{"formula": "YRhB4", "sg": "Pbam", "case": "r2SCAN structure, axes c < a < b", "xc": "LAK", "areal ballistic conductance for transport normal to the (001) plane [×10¹⁵ S/m²]": 0.229, "areal ballistic conductance for transport normal to the (100) plane [×10¹⁵ S/m²]": 0.304, "areal ballistic conductance for transport normal to the (010) plane [×10¹⁵ S/m²]": 0.325, "areal ballistic conductance for transport normal to the (110) plane [×10¹⁵ S/m²]": 0.316, "areal ballistic conductance for transport normal to the (101) plane [×10¹⁵ S/m²]": 0.253, "areal ballistic conductance for transport normal to the (011) plane [×10¹⁵ S/m²]": 0.242}
{"formula": "F⁻ + ZrF(OH)2⁺ ion-pair channel of gas-phase ZrF2(OH)2 under electron impact", "xc": "CCSD(T)//ωB97X-D3(BJ)", "remark": "not checked against measurements", "thermodynamic threshold energy at 0 K [eV]": 10.24}